DFT results

At the dielectric-dependent r2SCAN hybrid on r2SCAN geometries level, Si substituting for Ga at the As core of a 90° Shockley partial in GaAs (space group F-43m) (Burgers vector 1/6⟨112⟩, line along ⟨110⟩, glide plane (111), core structure: glide set, with the double-period reconstruction, one defect per 16.0 Å of line) (remark: the same calculation in r2SCAN missed its lab check in Si; includes the potential of a charged line, which depends on the cell) shows a segregation energy to the dislocation for charge state +1, sign chosen so that positive means attraction of 0.04 eV.
At the RPBE ΔSCF on r2SCAN+rVV10 geometries level, a surface Ru atom (bonded to O and 9 Ru, and to Zr of the adsorbate; 1.2 Å below the adsorbate-free surface's top heavy atom) beside intact adsorbed Zr(NMe2)4 on Ru(0001), with a quarter layer of O in hcp hollows (2×2) (coverage 0.99 per nm²) (remark: its lab check passed, but had no case like this) shows an EB(Ru 3d5/2) (EF = 0, calibrated to one experimental line) of 279.88 eV and a ΔBE(Ru 3d5/2) vs. the substrate peak of -0.12 eV.
According to r2SCAN-D4//ωB97X-D3(BJ), the process TaCl4(O2CH)(g) + e⁻ → TaCl4(g) + O2CH⁺(g, rearranged) + 2e⁻ (remark: not checked against measurements) has a minimum energy thermochemically required for the reaction at 0 K of 11.89 eV.
At the rev-vdW-DF2 on r2SCAN+rVV10 geometries level, one N2 molecule in densified amorphous SiO2 network (most stable site in a single supercell, center 2.47 Å from the nearest unperturbed host atom, shortest guest–host distance d(N–O) = 2.67 Å) (remark: not checked against measurements; the glass is a bond-switching model) shows an E_sol (vs. free gas, < 0 if bound) of 0.40 eV.
At the PBEsol (partly with r2SCAN force constants) + T-matrix and Boltzmann transport level, Y on Zn's site in wurtzite ZnO (space group P63mc) (charge +1, no free-carrier scattering, 1e20 defects/cm³, averaged over directions) (remark: the same calculation in r2SCAN missed its lab check on dopants that give free carriers; the defect's scattering is probably a little low) shows a κL (300 K, boundary MFP 20 nm) of 9.06 W/m-K, a κL (300 K, boundary MFP 100 nm) of 16.1 W/m-K and a κL (300 K, boundary MFP 1000 nm) of 23.9 W/m-K.
At the PBE0-D3(BJ)//ωB97X-D3(BJ) level, an intermediate of the gas-phase ligand exchange TiI4 + TiCl4 → TiClI3 + TiCl3I (singlet, with both the old and the new bonds) (remark: not checked against measurements) shows an enthalpy change from the free reactants at 298 K of 13.8 kJ mol⁻¹.
At the PBEsol on r2SCAN geometries level, interstitial Ag in Ti2AlC (space group P63/mmc) (remark: not checked against measurements) shows a solution energy of Ag relative to bulk Ag of 1.14 eV.
According to LAK on r2SCAN geometries, an O atom (bonded to 2 In, 1 Ga and 1 Zn; 2.54 Å from the defect) at an O vacancy (charge +2; the missing O was bonded to 2 In, 1 Ga and 1 Zn; nearest metals Ga at 2.2 Å, Zn at 2.4 Å, In at 2.4 Å, In at 3.0 Å and Zn at 3.4 Å) in amorphous InGaZnO4 (remark: such values missed their lab check; a learned potential made the glass) has a ¹⁷O NMR quadrupolar coupling parameter C_Q of 1.41 MHz.
According to LDA, NaTaO3 (perovskite) (Pnma phase, (001) film biaxially strained by 0%) (remark: not checked against measurements) has a total-energy difference (strained minus stress-free cell) of -0.2 meV per formula unit and an average in-plane normal stress (positive in tension) of -0.1 GPa.
At the RPBE//rev-vdW-DF2 level, an adsorbed layer of CN on Si-terminated MnP-type RhSi(011), indexed with b < a < c (slab cell with a surface area of 1.58 nm²) (remark: not checked against measurements; the surface itself rearranges) shows a coverage-dependent average formation energy per adsorbate, θ = 7.6 nm⁻², relative to CH4, NH3 and H2 in the gas phase of 3.17 eV and a coverage-dependent average formation energy per adsorbate, θ = 10.7 nm⁻², relative to CH4, NH3 and H2 in the gas phase of 3.47 eV.
According to r2SCAN on r2SCAN+rVV10 geometries, a surface Ti atom (bonded to 8 Si, and to N of the adsorbate; 0.2 Å above the adsorbate-free surface's top heavy atom; one of 3 alike) beside reacted Ta(NMe2)5 (split into C8H24N4Ta (on Si and Ti) and C2H6N (on Ti)) on clean C54-TiSi2(001) (areal coverage of 0.64 per square nanometer) (remark: the thin slab distorts; the surface is metastable, as it has a lower form; other products may be lower) has a ground-state Bader charge of Ti of 1.44 e, a Q_Bader of Ti (final state, incl. core-hole charge) of 1.04 e and an initial-state ΔBE(Ti 2p3/2) range across like atoms (max − min) of 0.21 eV.
According to optB88-vdW//r2SCAN+rVV10, bis(cyclopentadienyl)dimethylhafnium adsorbed on clean (111) surface of platinum (in-plane cell area 1.07 nm²) (remark: not checked against measurements; a lower, reacted state exists; its electronic state is in doubt) has a molecular ΔE_ads (negative for binding) of -1.69 eV.
At the HSE06 on r2SCAN geometries level, an O atom (bonded to 2 In and 1 Ga; 2.64 Å from the defect) at an O vacancy holding two H (charge 0; as two H on metals; the missing O was bonded to 2 In and 1 Zn; nearest metals In at 2.1 Å, In at 2.1 Å, Zn at 2.2 Å, In at 3.2 Å and Zn at 3.2 Å) in amorphous In-Ga-Zn-O (In:Ga:Zn = 5:1:3) (remark: such values missed their lab check; a learned potential made the glass) shows a ¹⁷O NMR quadrupolar coupling parameter C_Q of 5.53 MHz.
According to r2SCAN on r2SCAN+rVV10 geometries, a free-standing (001) slab of polar orthorhombic (Pca21) Hf0.5Zr0.5O2 with 2 cation layers (bare slab with optimized in-plane lattice, c as the polar axis, Hf planes alternating with Zr planes, areas and positive/negative faces defined as cut) (remark: not checked against measurements; the film left that phase as it relaxed, and what it became depends on the search) has a surface excess energy per unit area relative to the parent crystal, averaged over both sides of 0.797 J/m^2, an energy measured from that of the bulk P21/c monoclinic structure of 712.9 meV per cation and a vacuum level offset ΔE_vac (positive polar face minus negative polar face) of 0.00 eV.
At the r2SCAN+rVV10 level, copper (100) surface, bare before adsorption, with 1.0 × 10¹⁴ O atoms/cm² adsorbed (1.01 nm² slab cell) shows a back bonds broken per computational cell of 0.0.
According to LAK on r2SCAN geometries, In2O3 (cubic, Ia-3) with a substitutional Nb content of 9.5×10²⁰/cm³ (3.12% of In lattice sites) (periodically repeated neutral dopants, site with 6 O neighbors and point symmetry 2, r2SCAN lattice constants of the pristine host, no SOC) (remark: not checked against measurements; another form is close in energy, and other methods may prefer it; one dopant per cell can't show mixed charge states) has a free-electron count per dopant of 2.